Computed values

We ran ωB97M-V/C-PCM//B3LYP-D4 on the aqueous cleavage of the Si-N bond of SiF3-NHSi(CH3)3 (a cluster model of SiCN) by water (helped by H3PO4) (3 further explicit waters, etchant at 1 mol/L, associative path) (remark: this method missed its lab check) and found that its relative Gibbs energy of intermediate 3 (adduct, 25 °C, separated reactants = 0) is -34.0 kJ mol⁻¹, its Gibbs free energy of TS4 relative to the separated reactants (Si-O cleavage, 2 H transfers) at 25 °C is 33.1 kJ mol⁻¹, its ΔG(separated reactants → adduct Int4) at 25 °C is 1.5 kJ mol⁻¹, its free energy of TS5 (Si-N bond breaking) at 25 °C with respect to the separated reactants is 17.1 kJ mol⁻¹ and its G_rel of the product complex (25 °C, reference: infinitely separated reactants) is -51.6 kJ mol⁻¹.

We ran r2SCAN with semicore states on an O atom (bonded to 2 In, 1 Ga and 1 Zn at 2.02 to 2.37 Å) in amorphous oxide with a metal composition of In:Ga:Zn = 2:3:1 (defect-free, melt-quenched sample 6) (remark: such values missed their lab check; a learned potential made the glass) and found that its nuclear quadrupole coupling constant C_Q of ¹⁷O is -0.50 MHz.

We ran r2SCAN+rVV10//rev-vdW-DF2 on SiH3SiHSiH3 adsorbed on Si-terminated TaSi2(10-12) precovered with 9.2 Cl per nm² (1.53 nm² cell) (remark: the same calculation in rev-vdW-DF2 missed its lab check on clean surfaces; the surface itself rearranges; the layer rearranges into a higher form than its reference, and a lower one may exist; an adsorbate has partly split; an adsorbed state may be short-lived; the layer has a lower arrangement that the search missed; may include a further rebuilding of the surface; the layer is metastable) and found that its ΔΔE_ads vs. clean surface (positive = weaker binding) is 2.13 eV.

When the etch step (*Ge)Si(OH)3 + HF(g) + H2O(g) → *GeH + H2O(g) + SiF(OH)3(g) (HF breaking the last Si-Ge back bond, with H2O as the proton's relay) on H-covered Ge(111) with one adatom bound to each topmost Ge (1.25 nm² supercell) is calculated with HSE06-D3(BJ)//r2SCAN+rVV10 with a ωB97M-V cluster correction (remark: r2SCAN+rVV10 missed its lab check on barriers), the activation energy from the adsorbed state is 1.11 eV, the relative TS energy (separated reactants = 0) is 0.16 eV and the reverse activation energy relative to the adsorbed products is 1.93 eV.

When a surface Hf atom (bonded to 6 O, and to N of the adsorbate; 1.8 Å below the adsorbate-free surface's top heavy atom) beside intact adsorbed MeNH2 on hydroxyl-covered monoclinic HfO2(-111) with OH densities of 2.3 nm⁻² (terminal) and 2.3 nm⁻² (bridging) (adsorbed at an areal density of 0.76/nm²) is calculated with r2SCAN on r2SCAN+rVV10 geometries, the Hf Bader charge (ground state) is 2.65 e and the final-state Bader charge of Hf, including the core-hole charge is 2.78 e.

When the recoil ejection of MoCl2 from the surface of initially bare Mo(110), then modified (added Cl: 4.8 per nm²) (kick along the outward normal to the group MoCl2 as a whole with ligands that it shared with its neighbours, which has 10 Mo-Mo and 4 Cl-Mo bonds to the surface and whose Mo lies 1.82 Å below the highest atom, 0.84 nm² cell at 0 K, one trajectory after a recoil of 9.885 eV) is calculated with r2SCAN molecular dynamics, the magnetisation integrated within the MoCl2 group's atomic spheres at t = 16.05 fs is 0.00 Bohr magnetons, the magnetisation integrated within the MoCl2 group's atomic spheres at t = 33.48 fs is 1.65 Bohr magnetons, the magnetisation integrated within the MoCl2 group's atomic spheres at t = 55.82 fs is 2.76 Bohr magnetons, the magnetisation integrated within the MoCl2 group's atomic spheres at t = 77.63 fs is 2.68 Bohr magnetons, the magnetisation integrated within the MoCl2 group's atomic spheres at t = 108.65 fs is 3.06 Bohr magnetons and the magnetisation integrated within the MoCl2 group's atomic spheres at t = 148.84 fs is 3.22 Bohr magnetons.

When the S_C–V_Si complex in 4H-SiC (C_h–Si_k site pair, total magnetization 1 μ_B (q = -1) and 0 μ_B (q = -2)) is calculated with HISS (remark: such values missed their lab check), the PL FWHM (0 K, electron capture, initial charge -1) is 0.45 eV and the emission linewidth at 0 K for hole capture by the -2 charge state is 0.45 eV.

We ran r²SCAN on c-SrTiO3:W (Pm-3m) with W_Ti on 6.25% of Ti sites, 1.0×10²¹ cm⁻³ (neutral dopants in a periodic supercell, undoped r2SCAN lattice parameters, without SOC) (remark: not checked against measurements) and found that its Fermi energy above the conduction band edge for jellium doping of the pure host to the same electron density is 0.227 eV.

When the band of the symmetric Si-Cl stretch of Cl bonded to Si (mixed with the Si-Si stretch of Si bonded to three Cl and Si; motion of the slab's own bonds; one mode per cell) at the reacting site after the step SiCl2(g) + Cl* → SiCl3* (at a surface Si atom) on Si(001)-2x1 with a chemisorbed Cl layer (2.4 nm² supercell) is calculated with GGA-PBEsol (remark: the product may have lower forms; less sure, as it couples to atoms that were held), the harmonic vibrational wavenumber ν̃ is 384 cm⁻¹.

When the reaction Ru(C6H6)(tmm)* → Ru(C6H6)* + tmm* on Ru(0001) precovered with 10.1 O per nm² (1.59 nm² cell, tmm: trimethylenemethane) is calculated with harmonic transition-state theory on rev-vdW-DF2 (remark: this method missed its lab check on clean surfaces' barriers; the path may rise further; only an estimate, as no saddle converged; may be too fast, as any rise to the separated fragments isn't counted), the log10 of the rate constant of the forward reaction in s⁻¹ at 200 °C is 5.5, the log10 of the rate constant of the forward reaction in s⁻¹ at 300 °C is 6.7, the log10 of the rate constant of the forward reaction in s⁻¹ at 400 °C is 7.5 and the common logarithm of the reaction probability per surface collision from the gas phase at 300 °C, layer blocking not included is -2.1.

We ran r2SCAN with HSE06 band edges on Au on Nb's site in ferroelectric LiNbO3 [R3c] (remark: a further charge may be stable) and found that its maximum stable charge state is 0.00 e and its lowest thermodynamically stable charge state is -4 e.

We ran r2SCAN+rVV10//rev-vdW-DF2 on the reaction HCOOH* → HCOO* + H* on Ir(211) precovered with 1.6 (Cp) per nm² (1.82 nm² cell) (remark: the same calculation in rev-vdW-DF2 missed its lab check on clean surfaces' barriers; any barrier to entering the layer is left out) and found that its Ea,app (from the gas-phase reactant) is -1.12 eV.

When SiCl4 on Si-terminated tetragonal WSi2(112) with 9.6 CO nm⁻² preadsorbed (1.24 nm² surface supercell) is calculated with rev-vdW-DF2 (remark: this method missed its lab check on clean surfaces; the surface itself rearranges; the layer rearranges into a lower form than its reference; the layer has a lower arrangement that the search missed; the search may have missed a lower arrangement of the layer; may include a further rebuilding of the surface; the layer is metastable), the surface binding energy of the adsorbate, Eb (negative if bound) is -0.43 eV and the ΔΔE_ads vs. clean surface (positive = weaker binding) is -0.02 eV.

When the reaction O-Mg(C5H5)* + H2 → O-MgH* + CpH (co-reactant's ligand exchange; following O-H* + MgCp2 → O-Mg(C5H5)* + CpH; the grafted Mg is bonded to one O and one OH of the surface) on low-cristobalite SiO2(101) carrying 4.9 single (Q³) SiOH groups per 100 Å² (1.63 nm² surface cell) is calculated with rev-vdW-DF2//r2SCAN+rVV10 (remark: r2SCAN+rVV10 missed its lab check on barriers), the activation energy from the adsorbed state is 1.07 eV, the relative energy of the TS (separated reactants = 0) is 1.02 eV, the reverse activation energy relative to the adsorbed products is 0.41 eV and the overall kinetic barrier (largest E_later − E_earlier over all pairs of states, counting desorption) is 1.26 eV.

When gaseous MgCp(iPr) (name: (cyclopentadienyl)(isopropyl)magnesium) is calculated with ωB97X-D3(BJ), the center-to-ligand d_min(Mg–C) is 2.095 Å, the longest Mg(center)–C(ligand) distance is 2.322 Å and the C–Mg–Cp(centroid) is 179 degrees.

We ran r2SCAN ΔSCF on r2SCAN+rVV10 geometries on a surface In atom (bonded to 5 O, and to Br of the adsorbate; 0.9 Å below the adsorbate-free surface's top heavy atom; one of 2 alike) beside reacted HBr (split into Br (on In) and H (on O)) on bare bixbyite In2O3(111) (coverage 0.56 per nm²) (remark: its lab check passed, but had no case like this; other products may be lower) and found that its ΔBE(In 3d5/2) vs. the substrate peak is 0.24 eV, its In 3d5/2 initial-state shift vs. the substrate line is 0.14 eV and its In 3d5/2 core-level shift from the substrate line (final-state part only) is 0.10 eV.